DFT results

Ca8As5Se in I-4
functional: r²SCAN+rVV10
shear modulus: 29.2 GPa
elastic modulus: 73.5 GPa
Poisson ratio: 0.26
density ρ: 3.67 g cm⁻³
bulk modulus −V(∂P/∂V): 50.3 GPa
universal anisotropy factor A_U: 0.33